Calculated properties

HSE run on O vacancy in TiN(001)/m-ZrO2(010)/TiN(001), interface #1, 7.2 Å from the electrode's outermost atomic layer, in the monoclinic phase of ZrO2, CN = 3 (Zr), 9.2×10¹³/cm² (remark: one site in one model; includes a wider rearrangement of the stack; not checked against measurements) finished: scavenging energy to move this site's O into the electrode (negative if favourable) (on an inner site of the electrode's N in its middle plane, which is pushed towards the interface or into it) = 7.51 eV